DFT results

monoclinic Si3C2Ge (Cm) by optB88-vdW → density of electronic states g(E) within roughly 0.4 eV on either side of the Fermi level 0.150 states/eV per atom